First-principles data

When polar Pca2₁ Hf₀.₅Zr₀.₅O₂ containing Yb on 6.25% of cation sites together with compensating O-site vacancies on 1.56% of O sites (zero stress, one Hf₁₅Zr₁₅Yb₂O₆₃ special quasirandom structure (SQS)) is calculated with r2SCAN+rVV10 (remark: not checked against measurements), the ε_∞ (mean) is 4.82.